Simulation summary

## initially bare AlN(10-10), after replacing 4.3 N per nm² by 3 F each, periodic surface cell, 0.93 nm² in area
r2SCAN+rVV10 results
remark: a rebuilt layer, which a real surface needn't reach; from a provisional projection
mean F-Al ICOHP (added F bonded to 2 Al): -5.04 eV
mean F-Al bond order ICOBI (added F bonded to 2 Al): 0.38